DFT results

crystal & symmetry & case & functional & remark & result \\
\hline
As$_{2}$GaIn$_{2}$P & #8 & - & MACE-MPA-0 (machine-learned potential) & - & enthalpy of formation -0.3 eV/atom \\
Zn6SnO8 & Fm-3m & - & PBE+U & - & Voigt-Reuss-Hill Poisson ratio ν$_{VRH}$ 0.309; polycrystalline longitudinal sound velocity 5.821 km/s; S-wave velocity of the polycrystalline material 3.062 km/s; θ$_{D}$ from the mean sound velocity 456.6 K \\
SiW & #187 & - & r²SCAN & - & resistivity–mean free path product in the basal plane 22.36 10⁻¹⁶ Ω m²; product of resistivity and electron mean free path along the c direction 14.38 10⁻¹⁶ Ω m² \\
ordered Ta$_{0.5}$Nb$_{0.5}$P & #7 & biaxial ε$_{∥}$ = +2%, (001) plane & PET-OMat-S+D3(BJ) (machine-learned potential) & without LO-TO splitting & highest phonon wavenumber at q = 0 (without LO–TO splitting) 400 cm⁻¹ \\
Al$_{3}$As$_{2}$P & #119 & -2.25% uniaxial deformation along [100] & r²SCAN & - & minimum optical phonon frequency ω$_{min}$ at the Γ point (imaginary modes negative) 98.50 cm⁻¹; mean clamped-ion dielectric constant 7.883; n$_{∞}$ (orientational average) 2.808 \\
C$_{4}$Ta$_{2}$TiV & #12 & -2.4% uniaxial deformation along [010] & PW91 & - & DOS near E$_{F}$ (about ±0.2 eV) 0.400 states/eV per atom \\
Zr2TiN & P63/mmc & - & RPBE & - & calculated band-gap energy 0.0 eV \\
Ba$_{3}$O$_{9}$Ti$_{2}$Zr & #25 & +2% uniaxial deformation along [001] & HSE06 & - & calculated minimum direct band gap 4.144 eV \\